Simulation summary

Q: What does r2SCAN give for an interstitial Ir in organosilicate glass (SiCOH) with CH2 making up a quarter of the inter-silicon bridges (charge -1, mean over cells' lowest sites) (remark: this method missed its lab check; the glass is a bond-switching model)?
A: The NN distance around Ir is 1.92 Å.

Task: estimate the r2SCAN result for an excess Ir atom dissolved in OSG (SiCOH) with 1 methyl : 3 Si (charge 0, mean over cells' lowest sites) (remark: this method missed its lab check; the glass is a bond-switching model).
Answer: NN distance around Ir 1.70 Å

Q: What does r2SCAN give for one Ir interstitial in phosphorus-doped silica glass with one P per eight Si (charge -1, mean over cells' lowest sites) (remark: this method missed its lab check; the glass is a bond-switching model)?
A: The NN distance around Ir is 2.01 Å.

Task: estimate the r2SCAN result for an interstitial Ir atom in Si-rich hydrogenated amorphous silicon nitride (a-SiN:H) containing 13 at.% H (charge +1, mean over cells' lowest sites) (remark: this method missed its lab check; the glass is a bond-switching model).
Answer: NN distance around Ir 1.96 Å

Q: What does PBEsol give for substitutional Ir on the Ta site at the 1/2⟨111⟩ 71° mixed dislocation in Ta (Im-3m) (Burgers vector 1/2⟨111⟩, line along ⟨111⟩, glide plane (110), one defect per 8.5 Å of line)?
A: The nearest-neighbor distance of Ir at the dislocation core is 2.54 Å, the Loewdin partial charge of the iridium atom at the dislocation core is 0.34 e, the distance of the lowest-energy site from the dislocation core centre is 1.4 Å and the percentage excess in Voronoi volume at its preferred site in the pristine core is -4.4 %.